cubic CsPbBr₃, -1.6% strain applied along the [111] axis; PBE+D3(BJ) (remark: without LO-TO splitting); top optical phonon 95 cm-1